Computed values

With DFT (PBEsol), we obtain for Ba2AlAgO4 (space group P4/mmm) (remark: without LO-TO splitting) a highest phonon wavenumber at q = 0 (without LO–TO splitting) of 591 1/cm. Calculations on BaCuMnS3 (space group P21/m) with SevenNet-0 (machine-learned potential) (remark: without LO-TO splitting) yield a highest phonon wavenumber at q = 0 (without LO–TO splitting) of 272 1/cm. With DFT (PBEsol), we obtain for Lu2CN2O2 (space group P63/mmc) (remark: without LO-TO splitting) a highest phonon wavenumber at q = 0 (without LO–TO splitting) of 2230 1/cm. With DFT (PBEsol), we obtain for InAlO3 (space group R3c) (remark: without LO-TO splitting) a highest phonon wavenumber at q = 0 (without LO–TO splitting) of 675 1/cm. With PET-MAD-S 1.6 (machine-learned potential), we obtain for CaAu4P2 (space group Cmmm) (remark: without LO-TO splitting) a highest phonon wavenumber at q = 0 (without LO–TO splitting) of 419 1/cm. With PET-OMat-S (machine-learned potential), we obtain for NaLaIn2I6 (space group R3) (remark: without LO-TO splitting) a highest phonon wavenumber at q = 0 (without LO–TO splitting) of 126 1/cm. With DFT (PBEsol), we obtain for Co2NiGa (space group P4/mmm) (remark: without LO-TO splitting) a highest phonon wavenumber at q = 0 (without LO–TO splitting) of 287 1/cm. Calculations on ordered GeS0.5Se0.5 (space group P4/mmm) with DFT (PBEsol) (remark: without LO-TO splitting) yield a highest phonon wavenumber at q = 0 (without LO–TO splitting) of 131 1/cm. With DFT (PBEsol), we obtain for CoCu3Al (space group I4mm) (remark: without LO-TO splitting) a highest phonon wavenumber at q = 0 (without LO–TO splitting) of 303 1/cm. Calculations on Pb3Mg2S4Se (space group R3m) with MACE-MPA-0+D3(BJ) (machine-learned potential) (remark: without LO-TO splitting) yield a highest phonon wavenumber at q = 0 (without LO–TO splitting) of 317 1/cm. With PET-MAD-S 1.6 (machine-learned potential), we obtain for Fr2PtF5 (space group P4/mmm) (remark: without LO-TO splitting) a highest phonon wavenumber at q = 0 (without LO–TO splitting) of 534 1/cm. Calculations on Zr4Ir2Co (space group R-3m) with PET-OMat-S (machine-learned potential) (remark: without LO-TO splitting) yield a highest phonon wavenumber at q = 0 (without LO–TO splitting) of 207 1/cm.